r²SCAN+rVV10 predicts that chalcopyrite LiGaSe2 has a magnetization M of 0.00 μB/atom.
r2SCAN gives K2ZrMoO6 (space group Fm-3m) a calculated density of 4.60 g/cc, an E_compound − E_competing phases of 82 meV atom⁻¹ and an E_coh per atom of 5.64 eV per atom.
r²SCAN+rVV10 gives BaAg2P4 (space group Fddd) an average volume per atom of 22.5 Å^3/atom.
r2SCAN predicts that Ni3Pd3Ge2As (space group P-62m) has a ΔHf of -0.38 eV per atom.